Calculated properties

Formula, Symmetry, System, Theory, Remark, Result
Si2CN4, Aea2, Mo_{C} center, HSE06 hybrid DFT, a further charge may be stable, highest stable charge 2 e
pristine β-Ga2O3(010), -, "surface O atom (bonded to 2 Ga, and to C of the adsorbate; 0.1 Å above the adsorbate-free surface's top heavy atom) beside intact adsorbed Mo(CO)6, surface concentration Γ = 0.73 nm⁻²", PBEsol ΔSCF on r²SCAN+rVV10 geometries, "its lab check passed, but had no case like this; the surface is metastable, as it has a lower form", "core-level O 1s binding energy (from the vacuum level of the adsorbate-free surface, calibrated to one measured line) 538.36 eV; core-level O 1s binding-energy shift (relative to the substrate's own line) 1.93 eV"
Si, Fd-3m, "cleavage fracture on a (100) plane decorated with Sb_Si substitutional defects, 1.69 Sb atoms/nm² (1 per 4 primitive surface cells), charge-neutral supercell, cleaved between atomic layers 1.36 Å apart", PBEsol on rescaled r²SCAN geometries, not checked against measurements; may be of another magnetic state, "change in the relaxed work of separation per Sb atom (its segregation energy from the crystal to the new surface, negative if it embrittles) -1.56 eV; relative change in the relaxed work of separation (from the pure crystal's) -15.8 %; relaxed work of separation (both faces together) 2.25 J/m²"
surface step NH3* + I* → NH2* + HI* on the Mo/Si-terminated (110) surface of tetragonal MoSi2, -, -, r²SCAN+rVV10//rev-vdW-DF2, not checked against measurements, reaction energy (each species adsorbed separately) 1.33 eV
the aqueous equilibrium [Hf(OH)4(H2O)2] + C6H6O ⇌ [Hf(C6H5O)(OH)3(H2O)2] + H2O, -, "ligand, in any protonation state: phenolate", LC-ωPBE-D3(BJ)/SMD//B3LYP-D4 with no outer waters, "not checked against measurements, and ωB97M-V/SMD's mean absolute error on binding constants is 9.3 log units", log10 of the equilibrium constant at 25 °C 1.4
Mo3Si, Pm-3n, "Ru_{Si} center, element-rich limits at μi = μi(pure element) or where a vacancy formation energy reaches zero, other compounds neglected", PBEsol on r²SCAN geometries, not checked against measurements, "solution energy (Mo-rich, Ru from bulk Ru) 0.48 eV; solution energy (Si-rich, Ru from bulk Ru) 1.96 eV"
clean monoclinic HfO2(001) surface, -, "Zr atom (bonded to 4 Cl, and to 2 O of the surface) of intact adsorbed ZrCl4, surface concentration Γ = 0.95 nm⁻²", HSE06 ΔSCF on r²SCAN+rVV10 geometries, "not checked against measurements; the surface is metastable, as it has a lower form; partly dissociated, with a bond stretched by over 18%; a bond of the surface opens; less sure for a transition metal in a compound", core-level Zr 3d5/2 binding-energy shift (relative to Zr bonded to 4 Cl in gaseous ZrCl4) -1.73 eV
fluorine-terminated (101) surface of α-cristobalite SiO2 with 4.9 F atoms/nm², -, "Cl atom (bonded to Ta; Cl-Ta 2.23 Å) of intact adsorbed TaCl5, surface concentration Γ = 0.61 nm⁻²", r²SCAN ΔSCF on r²SCAN+rVV10 geometries, "its lab check passed, but had no case like this", "core-level Cl 2p3/2 binding energy (from the vacuum level of the adsorbate-free surface, calibrated to one measured line) 206.10 eV"
"Ge(111), with one H on each top Ge atom, after replacing 7.2 H per nm² by Br", -, "reaction H(surface) + 1/2 Br2(g) → Br(surface) + 1/2 H2(g), 1.25 nm² cell", HSE06//r²SCAN+rVV10, r2SCAN+rVV10 missed its lab check on metals, mean reaction energy (from zero up to this coverage) -1.08 eV
one adsorbed Hf atom on an Al(100) substrate, -, -, transition-state theory on PBEsol with r²SCAN+rVV10's prefactor, the same calculation in r2SCAN+rVV10 missed its lab check on barriers, rate per path of hopping in the easiest direction (25 °C) 2.2 s⁻¹; rate per path of hopping in the easiest direction (100 °C) 590 s⁻¹; rate per path of hopping in the easiest direction (250 °C) 340000 s⁻¹; rate per path of hopping in the easiest direction (400 °C) 1.2e+07 s⁻¹
near-interface N_Si–H complex in SiO2/Si(001) model 3, -, 0.8 angstroms inside the SiO2 (amorphous) from interface 1, HSE06 hybrid DFT, one site in one model, "net spin moment (charge state -1) 1 μB; largest Hirshfeld spin of one atom, on Si (charge state -1) 0.21 μB"
gaseous Ga(OH)F2, -, -, ωB97X-D3(BJ), -, dipole moment 2.05 D
IrSi, Pnma, "Ge migration by the vacancy mechanism, on Si's site, paired with a vacancy of Si, axes b < a < c, rich limits set by the pure elements or spontaneous vacancies, ignoring other compounds", RPBE on r²SCAN geometries, the same calculation in r2SCAN missed its lab check; diffusion in real samples may be far faster, activation energy of diffusion with equilibrium vacancies (Ir-rich) 3.04 eV; activation energy of diffusion with equilibrium vacancies (Si-rich) 4.37 eV
"vacancy-compensated Pr-doped ZrO2 (monoclinic, P21/c) with 6.25% Pr on cation sites and 1.56% vacancies on O sites", -, "unstressed, disorder represented by a single Zr30Pr2O63 quasirandom cell", DFT-LDA, not checked against measurements, energy relative to the polar Pca21 phase -16.6 meV per formula unit
clean InN(0001) with a 2×2 In-adatom reconstruction, -, "reaction SiH2Cl2(g) → SiH2Cl* + Cl* (dissociative adsorption; SiH2Cl goes to the In adatom and Cl to the In rest atom) at an adatom and the nearest rest atom (bare In and bare In), surface supercell of 1.30 nm²", rev-vdW-DF2//r²SCAN+rVV10, not checked against measurements; its electronic state is in doubt; the path was followed in a higher electronic state, reaction energy (from the separated reactants to the product) -1.58 eV
one adsorbed Mg atom on an Pt(111) substrate, -, -, transition-state theory on PBEsol with r²SCAN+rVV10's prefactor, the same calculation in r2SCAN+rVV10 missed its lab check on barriers, rate per path of hopping in the easiest direction (25 °C) 1.9e+10 s⁻¹; rate per path of hopping in the easiest direction (100 °C) 5.4e+10 s⁻¹
proton bound to O at the head-to-tail 90° domain wall on (011) in polar orthorhombic (Pca21) Hf0.5Zr0.5O2, -, "a twin that exchanges b and c, by the operation (a,c,b), cations ordered in planes that alternate along a, charge +1, defect at (0.25, 0.75, 0.75) of the non-polar parent's cell, 3-fold O site, one defect per 75 Å² of wall, wall moving with oxygen staying in its cation tetrahedron", r²SCAN on r²SCAN+rVV10 geometries, not checked against measurements, barrier for the same area of wall without the defect 0.054 eV
rutile GeO2, P4_2/mnm, Sr_{Ge} center, HSE06 hybrid DFT, a further charge may be stable, highest stable charge 0.00 e; lowest stable charge -2 e
amorphous In-Zn oxide (In:Zn = 1:5), -, "O atom (neighbours Zn at 1.95 Å (which has 4 O), Zn at 1.96 Å (4 O), Zn at 2.06 Å (4 O), Zn at 2.10 Å (4 O)), defect-free, quenched sample 2, 1 eV broadening, energy scale calibrated to ZnO's measured peak", r²SCAN with half a core hole, not checked against measurements; a learned potential made the glass, peak cross-section of the O K-edge absorption (1st of 3 peaks) 1.16 Mb; peak cross-section of the O K-edge absorption (2nd of 3 peaks) 1.28 Mb; peak cross-section of the O K-edge absorption (3rd of 3 peaks) 0.52 Mb
transition state of the gas-phase ligand exchange Rh(hfac)(CO)2 + Si2H6 → RhH(CO)2 + CF3C(O)CHC(CF3)OSiH2SiH3, -, "singlet path, step 2 of 2; hfac: hexafluoroacetylacetonate", ωB97X-D3(BJ), -, Rh-O distance (bond that the reaction breaks) 2.18 Å; Rh-O Mayer bond order (bond that the reaction breaks) 0.18; Si-H distance (bond that the reaction breaks) 3.46 Å; Si-H Mayer bond order (bond that the reaction breaks) 0.00; Rh-H distance (bond that the reaction forms) 1.55 Å; Rh-H Mayer bond order (bond that the reaction forms) 0.89
CaF2, Fm-3m, "Ag_{i} center, at the global minimum of its migration energy profile", HSE06 hybrid DFT, not checked against measurements, relaxation volume (charge 0) 26.4 Å³
single Ca atom on freestanding 1T-PtS2 monolayer with one S vacancy in the top S layer, -, -, rev-vdW-DF2 on r²SCAN+rVV10 geometries, not checked against measurements; assumes that the spin changes freely, barrier to pass through the sheet from where it lands (from above) 2.21 eV; barrier to pass through the sheet from where it lands (from below) 2.36 eV
amorphous InGaZnO4, -, "O atom (bonded to 1 In, 1 Ga and 2 Zn; 3.38 Å from the defect) at an O vacancy with one H 2.4 Å away (charge -1; as H on metal; the missing O was bonded to 3 In and 1 Ga; the metals nearest to the vacant site are Ga at 1.4 Å, In at 1.9 Å, In at 2.1 Å, In at 2.5 Å and Ga at 3.4 Å)", HSE06 on r²SCAN geometries, "such values missed their lab check; a learned potential made the glass; it may ionize in a larger cell; metals trap two of the electrons, and in HSE06 such forms are almost never as stable as charge +1", quadrupole coupling C_Q of ¹⁷O 2.90 MHz
"bare CoSi2(111), ending in a Si-Co-Si trilayer", -, "ordered monolayer of the carboxylic acid C9H18O2 (R-COOH → RCOO* + ½ H2, R = octyl)", optB88-vdW on rev-vdW-DF2 geometries, "not checked against measurements; a small difference, which magnifies errors", "reaction energy per added molecule (on going from 3.28 to 4.10 per nm², negative if favourable) -3.2 eV"